{"compound": "ionizing collision of an electron with a free AlClBr₂ molecule producing AlClBr + Br⁺ + 2e", "method": "CCSD(T)//ωB97X-D3(BJ)", "remark": "not checked against measurements", "thermochemical threshold E_th(0 K) [eV]": 15.90}